DFT results

Calculations on RhCo (P4/mmm) with BEEF-vdW (remark: without LO-TO splitting) yield a top zone-centre optical mode of 205 cm^-1.
Calculations on a B_Ga center (site 2 of 2) in GaAl2P3 (P3m1) (1 in 8) with DD-r2SCANH yield a computed largest eigenvalue gap in the neighborhood of the Fermi level of 2.207 eV and a computed HOMO-LUMO gap of 2.207 eV.
Calculations on a Ba_Sr center in KSr2Nb3O9 (P-3m1) (1 in 4) with PBEsol yield a mean density of states in a window of roughly ±0.4 eV centred on EF of 0.201 states/eV per atom.
Calculations on Ta8Co3NiAl12 (R-3m) with r2SCAN yield a formation enthalpy of -0.45 eV atom⁻¹.
With r2SCAN, we obtain for a V_In^{0} center in ZrTiPdIn (P4mm) (32-atom cell) an average displacement of first-nearest-neighbor atoms away from the defect site of -0.039 Å and a maximum host-atom displacement of 0.145 Å.
Calculations on Ti2Rh4NiPd (Cmmm) with r2SCAN yield an atomic volume of 13.7 Å³ per atom.
Calculations on a Ga_Al center in Cu2ZnAlSe4 (I-42m) (1 in 4) with r2SCAN+rVV10+SOC yield a ΔE_sub of 0.68 eV.
Calculations on CsKCd2Sb2 (C2/m) with PBEsol yield an atomic volume of 36.4 Å³ per atom.
With r2SCAN+rVV10, we obtain for Te substituting for Si in CdSiP2 (I-42d) (1 in 10) a ΔE_sub of 3.43 eV.
With PBEsol, we obtain for a Ge_N center (6-fold site) in wurtsalt ZnZrN2 (P3m1) (1 in 18) a ΔE_sub of 3.93 eV.
Calculations on Mg2Zn8Se2Te5S3 (Pm) with PBEsol yield a hole conductivity effective mass (directional harmonic mean) of 0.281 m0 and an alloy formation enthalpy from the R3m parent compounds MgZn4SeTe4 and MgZn4SeS4 of 14.79 meV/atom.
Calculations on the (11-20) face of MgCuS2 (P3m1) (3.8 Å film) with PBEsol yield a mean density of states in a window of roughly ±0.2 eV centred on EF of 0.744 states/eV per atom.
Calculations on the (100) face of AgCu2PSe4 (I-42m) (11.4 Å film) with N12-SX yield a computed energy gap of 1.92 eV.
Calculations on the (11-20) face of YScSb2 (P-3m1) (12.6 Å film) with MACE-MPA-0 (machine-learned potential) yield a surface energy γ of 0.88 J m-2.
Calculations on a film, in (010) orientation, of LaRu2B2 (about 9 Å thick, with Y for the outermost La) with BEEF-vdW yield a mean density of states in a window of roughly ±0.2 eV centred on EF of 0.577 states/eV per atom.
Calculations on the (11-20) face of BaRh2Zn (R3m) (8.7 Å film) with HSE06 yield a mean density of states in a window of roughly ±0.2 eV centred on EF of 0.555 states/eV per atom.
With PBEsol+D3(BJ), we obtain for the (100) face of ordered Mg0.5Zn0.5O (P-4m2) (11.3 Å film) an E_vac − E_VBM of 5.54 eV.
Calculations on the (110) face of Zr4ZnIn (C2/m) (3.6 Å film) with PBEsol yield a work function Φ of 3.44 eV.
With PBEsol, we obtain for a P_Al^{0} center (site 2 of 3) in GaAl3PSb3 (R3m) (32-atom cell, from the pure elements) an E_form of 1.58 eV.
With HSE06, we obtain for a W_Ti^{0} center (site 1 of 2) in WTi3O8 (P2/m) (24-atom cell, from the pure elements) (remark: doubtful: it includes the strain energy of another functional's geometry) an E_form of 3.75 eV.
Calculations on La2STe2 (Cmc21) with PBEsol+D3(BJ) (remark: doubtful: it includes the strain energy of another functional's geometry) yield a formation enthalpy of -1.76 eV atom⁻¹.
With r2SCAN, we obtain for La3Ir2PtSn3 (P31m) a lattice constant a of 7.569 Å and a lattice constant c of 4.223 Å.
With HISS, we obtain for Pd8Cd5Au3Bi2 (Cm) a computed energy gap of 0.00 eV.
Calculations on a sheet of ZrSn4S10 (C2/m) (2 layers) with rev-vdW-DF2 yield an EA of 5.91 eV.